Simulation summary

Task: estimate the r2SCAN+rVV10 result for the initially bare (110) surface of rutile TiO2 after exchanging 0.9 oxygen atoms per square nanometer for 2 fluorine atoms apiece (in-plane supercell area: 1.15 nm2) (remark: a rebuilt layer, which a real surface needn't reach; from a provisional projection; sensitive to the slab's thickness).
Answer: mean ICOHP for F-Ti pairs where the added F binds to 2 Ti -3.21 eV and ICOBI_avg (F–Ti) for added F with 2 F–Ti bonds 0.38

Task: estimate the r2SCAN+rVV10 result for F adsorbed on clean TiN(100), coverage 16.8 nm⁻² (in-plane supercell area: 0.71 nm2) (remark: a rebuilt layer, which a real surface needn't reach; from a provisional projection; the slab may be too thin).
Answer: mean fluorine–titanium ICOHP for added fluorine that is 2-fold coordinated by titanium and sits over 0.6 Å below at least one of those atoms -3.50 eV and mean ICOBI per F–Ti bond for added F coordinated to 2 Ti and lying more than 0.6 Å below at least one of them 0.39